Calculated properties

crystal, space group, case, theory, remark, result
Au4CoSn2S7, C2, -, HSE06, not the ground state, largest local magnetic moment (spin contribution) 2.583 μB
Al3B3Sb4As2, P3m1, -0.8% biaxial strain in the (0001) plane, r2SCAN, -, out-of-plane strain normal to (0001) 0.314 %
YBiO2Te, P21/m, -, optPBE-vdW, -, volume per atom 21.9 A^3/atom
Ti₈CoPd₃, P4/mmm, -, PBEsol+DMFT, -, highest long-lived on-site d-electron moment in the paramagnetic (PM) phase 0.333 μB; maximum instantaneous local moment of a d shell 1.666 μB; quasiparticle mass enhancement 1/Z 1.263
C₅H₆N₂O₅, P1̄, "(001) biaxial strain, ε∥ = +2.4%, ε⊥ = 0", r²SCAN+D3(BJ), -, mean NN distance 1.110 Å; smallest first-neighbour distance of carbon 1.079 Å; maximum distance from C to its first-shell neighbors 1.504 Å
C16H12O2Se9, P-1, -, rVV10, without LO-TO splitting, highest-frequency Γ mode without LO–TO splitting 3119 cm⁻¹
LiTiCoSn, F4̄3m, -, LDA, -, lowest zone-center optical phonon frequency (negative if imaginary) 215.3 cm⁻¹
Sb₅Te₂, I4/mmm, -, rev-vdW-DF2, -, formation energy per atom 0.17 eV/atom